First-principles data

Crystal; Space group; Case; Theory; Remark; Result
amorphous In-Ga-Zn oxide (In:Ga:Zn = 1:4:1); -; "O atom (bonded to 2 Ga; 2.85 Å from the defect) at an O vacancy holding one H (charge -1; as H on metal; the missing O was bonded to 3 Ga; nearest metals Ga at 1.7 Å, Ga at 1.7 Å, Ga at 1.7 Å, Ga at 3.5 Å and Ga at 3.7 Å)"; DFT (r2SCAN); "not checked against measurements; a learned potential made the glass; metals trap two of the electrons, and in HSE06 such forms are almost never as stable as charge +1; without the cell's charged background, about 0.2 eV higher per unit of positive charge; with the core hole its sign may differ"; "initial-state O 1s core-level shift (CLS) from the mean O binding energy in the defect-free film -0.81 eV; O 1s binding energy shift in the initial-state approximation, relative to the same atom without the defect -0.69 eV"
InHF2 + AlH3 → InH2F + AlH2F (gas-phase ligand exchange); -; -; collision theory for hard spheres 5 Å across; "not checked against measurements; no saddle was found, and the real rate may be far lower; the pair may be trapped as a complex"; "log10 of an upper bound on the high-pressure-limit rate coefficient in cm³ molecule⁻¹ s⁻¹ at 100 °C -9.4; log10 of an upper bound on the high-pressure-limit rate coefficient in cm³ molecule⁻¹ s⁻¹ at 200 °C -9.3; log10 of an upper bound on the high-pressure-limit rate coefficient in cm³ molecule⁻¹ s⁻¹ at 300 °C -9.3; log10 of an upper bound on the high-pressure-limit rate coefficient in cm³ molecule⁻¹ s⁻¹ at 400 °C -9.2"
Sc adatom on free-standing 1H-WSe2 monolayer with a WSe_6 vacancy, one W removed with all six nearest Se; -; -; RPBE on r²SCAN+rVV10 geometries; "not checked against measurements; the empty opening is metastable; leaving the opening costs more; this method shows no barrier at that structure"; energy barrier for passing through the monolayer from the landing site -0.03 eV
the reaction CH3CH2OH* → CH2CH2OH* + H* on Mo(110) precovered with 10.7 O per nm²; -; 1.12 nm² cell; harmonic transition-state theory on RPBE//rev-vdW-DF2; "the layer rearranges into a lower form than its reference; the layer has a lower arrangement that the search missed; the layer rearranges into a higher form than its reference, and a lower one may exist"; log₁₀(k_−1/s⁻¹), reverse step, per site with θ = 1 for each reacting adsorbate, T = 300 °C 6.5
Se vacancy decorated with F near the amorphous Al2O3/monolayer WSe2 interface; -; at a depth of 1.6 Å in single-layer WSe2 from interface 1; HSE06+D3(BJ); "one site in one model; one charge is only metastable; this method missed its lab check"; ε(-2/-3) − E_VBM (monolayer WSe2) 2.04 eV
bixbyite In2O3; Ia-3; F on O's site next to Si on In's site, charge +2, C1 symmetry, local vibrational mode: the 4th highest of 5, mainly a stretch of O-Si; DFT (r2SCAN); its lab check passed, but had no case like this; ²⁸Si→³⁰Si isotope shift of the harmonic frequency for the defect's Si atom -5.1 cm-1
amorphous In-Zn oxide (In:Zn = 1:5); -; "Zn atom (bonded to 4 O; 3.64 Å from the defect) at an O vacancy (charge 0; the missing O was bonded to 4 Zn; nearest metals Zn at 1.6 Å, Zn at 1.7 Å, Zn at 1.8 Å, Zn at 2.5 Å and In at 3.0 Å)"; HSE06 on r²SCAN geometries; "such values missed their lab check; a learned potential made the glass; it may ionize in a larger cell; the sign means little, as η is near 1"; electric quadrupole interaction constant C_Q(⁶⁷Zn) -38.0 MHz
LuSi; No. 63; N–vacancy complex (N_{i}–V_{Lu}), in a hole beside the vacant site; RPBE + defect scattering theory; "not checked against measurements; probably only metastable against splitting into two defects"; Δρ0,avg/c in the dilute limit 64.2 μΩ cm per at.%
wurtzite GaN; -; Al–Si complex (AlGa–SiGa), charge +1, Cs symmetry, local vibrational mode: the 3rd highest of 9 found about its light atoms, mainly a stretch of N-Si; RPBE at r²SCAN's lattice; "further local modes may be missing; may lie within the host's longitudinal optical band"; harmonic wavenumber ν̃ 770 cm-1
amorphous InGaZnO4 network; -; reaction Zn-O + NH3 → Zn-NH2 + H-O of one molecule with one Zn-O bond, minimum over the sampled bonds of this type; r²SCAN on r²SCAN+rVV10 geometries; "barely checked against measurements; a learned potential made the glass; probably about 0.2 eV too low, to judge by coupled cluster on molecules; the search is unsure in glasses with a metal; the molecule may have easier ways to react; the attacked bond doesn't fully break; includes a lasting rearrangement of the glass; a higher saddle may lie on the way"; reaction barrier measured from the free molecule and the empty glass 0.29 eV
HBr adsorbed on the clean Au(111) surface; -; associative (non-dissociative) adsorption at 0.86 nm⁻²; rev-vdW-DF2; "the same calculation in r2SCAN+rVV10 missed its lab check; the real surface's reconstruction is left out"; Ead (negative values indicate attraction to the surface) -0.25 eV
reactant complex of the gas-phase abstraction MoH2(EtCp)2 + CH3 → MoH(EtCp)2 + CH4; -; 2S+1 = 2; ωB97X-D3(BJ); -; "scissile Mo–H bond distance 1.67 angstrom; Mayer bond order (MBO) of the Mo–H bond cleaved during the reaction 0.84; C–H separation for the bond created by the reaction 2.66 angstrom; Mayer bond order for the carbon–hydrogen bond established in the course of the reaction 0.02"
α-Al2O3; R-3c; Pd on Al's site, charge -2, spin 1/2, about C1 symmetry, nucleus: O with 3 Al at 1.75 to 1.87 Å and 1 Pd at 2.13 Å, 2.13 Å from the atom with the most spin; r²SCAN on HSE06 geometries; in a test radical the isotropic part was over 25% off the all-electron value; "¹⁷O hyperfine coupling (Axx + Ayy + Azz)/3 -8.62 MHz; electron–nuclear dipolar coupling constant T for ¹⁷O (A∥ = A_iso + 2T) -3.80 MHz"
ZrN; Fm-3m; Sc on Zr's site at the coherent twin boundary through the cations on (111); DFT (r2SCAN); not checked against measurements; "segregation energy at the site closest to the fault plane (negative = bound) 0.472 eV; segregation energy at the lowest-energy site near the fault (negative = bound) -0.045 eV; change in fault energy per 1% of sites, estimated for a dilute random solid solution 5.6 mJ/m²"
gaseous PO2; -; name: phosphorus dioxide; binary-encounter-Bethe (BEB) theory on G0W0 levels//ωB97X-D3(BJ); not checked against measurements; "total ionization cross section at an incident electron energy of 100 eV 5.62 Å²; total ionization cross section at an incident electron energy of 200 eV 4.76 Å²; total ionization cross section at an incident electron energy of 500 eV 2.94 Å²; total ionization cross section at an incident electron energy of 1000 eV 1.82 Å²"
polar orthorhombic (Pca21) Hf0.5Zr0.5O2 with Ba on 3.12% of the cation sites and compensating vacancies on 1.56% of the O sites; -; ε = -3% (biaxial), (001) film, Zr16Hf15BaO63 SQS supercell, uniform P reversal, spacer and polar layers trading places; DFT (PBEsol); not checked against measurements; "polarisation switching barrier 77.4 meV per formula unit; ΔE between final and initial polarization states, E_final − E_initial, with dopants kept on their original sites 39.4 meV per formula unit; half the switched polarization along c 58.7 μC cm⁻²"
monoclinic HfO2; No. 14; Ti–Y complex (TiHf–YHf), charge -1, atom: Ti with 7 O at 1.82 to 2.47 Å, part of the defect; PBEsol ΔSCF on r²SCAN geometries; such values missed their lab check, which had only other elements; ΔEB(Ti 2p) relative to Ti_Hf (q = 0) -0.26 eV
amorphous In-Zn oxide (In:Zn = 1:2); -; O atom (bonded to 3 In and 1 Zn at 2.05 to 2.24 Å), defect-free, quenched sample 5; r²SCAN with semicore states; "such values missed their lab check; a learned potential made the glass"; nuclear quadrupole coupling constant C_Q of ¹⁷O 1.20 MHz
HfSiO4; No. 141; substitutional Ba on the Si site (BaSi); r²SCAN with HSE06 band edges + a polaron self-interaction correction; a charge may not be stable; "zero-phonon line for electron capture in charge state -1 4.07 eV; dFC (electron capture, initial charge state -1) 1.32 eV; ⟨ħω⟩ (e⁻ capture, initial q = -1) 60 meV; classical energy barrier to non-radiative electron capture by the defect in charge state -1 1.44 eV; 300 K emission peak width (FWHM) for capture of a CBM electron by the -1 charge state 0.73 eV"
SiCl(CH3)3* dissociation into SiCl(CH3)2* and CH3* on W(110); -; -; RPBE//rev-vdW-DF2; "the path may rise further; a lower path, on which other bonds change too, may exist; only an estimate, as no saddle converged; further bonds break past the saddle; the reactant is unbound in this method, so this means little"; forward activation barrier from the adsorbed reactant 1.09 eV
GaAl3P4; P-43m; Cu on Al's site, an ordered alloy; DFT (r2SCAN); the spin is unsure; "N_unpaired (q = +1) 3; N_unpaired (q = -1) 1; N_unpaired (q = -2) 0.0; m_loc(Cu), q = +1, PAW-sphere projection 0.49 μB"
monolayer MoS2; -; one impact of a neutral 50 eV Ar atom, polar angle of incidence 55°, impact parameters of 1.18 Å and 1.53 Å with respect to two first-layer S atoms, surface temperature 0 K; r²SCAN molecular dynamics; one trajectory, not a mean; "maximum depth d_max of Ar below the topmost host atom (negative above it) -1.11 angstrom; distance of closest approach between the projectile and any Mo atom 2.74 angstrom; distance of closest approach between the projectile and any S atom 1.62 angstrom; maximum E_recoil over all S atoms of the slab 7.12 eV; maximum E_recoil over all Mo atoms of the slab 2.60 eV"
wurtzite AlN; -; Hf–vacancy complex (HfAl–VN), charge 0, spin 1, about Cs symmetry, nucleus: Al with 3 N at 1.90 to 1.92 Å, 2.92 Å from the atom with the most spin, mean of 2 alike; hybrid DFT (HSE06); -; "e²qQ/h of ²⁷Al 3.99 MHz; η 0.86; Voronoi spin population of the atom 0.226 electrons; integrated s spin density inside the atomic PAW sphere 0.022 electrons; p-orbital spin population in the atom's PAW sphere 0.040 electrons; d contribution to the site's PAW-sphere spin magnetisation 0.011 electrons"
α-cristobalite SiO2(101) with single silanols (one OH per surface Si) at 4.9 per nm²; -; "reaction O-Ni(C5H5)* + HCOOH → O-Ni(O2CH)* + CpH (co-reactant's ligand exchange; following O-H* + NiCp2 → O-Ni(C5H5)* + CpH; the grafted Ni is bonded to one O of the surface), periodic surface cell, 1.63 nm²"; ωB97M-V//r²SCAN+rVV10; "r2SCAN+rVV10 missed its lab check on barriers; a barrierless path may exist; a higher saddle may lie on the way; a spin crossing wasn't calculated"; "activation energy from the adsorbed state 1.45 eV; saddle-point energy relative to the separated reactants 0.54 eV; Ea,rev (from adsorbed products) 0.69 eV"